Computed values

formula; symmetry; case; functional; calculated energy gap [eV]
Fe2CoPt3; P2/m; -; optB88-vdW+SOC; 0.0
TiNb3Co8Al4; Pm-3m; -; PBEsol+DMFT; 0.0
WRu8; I4/mmm; +4.5% shear strain between [001] and [110]; HSE12s; 0.0
KYIn2Cl6; R3; ordered R3 structure with 100% unlike-atom pairs; DD-PBE0; 5.6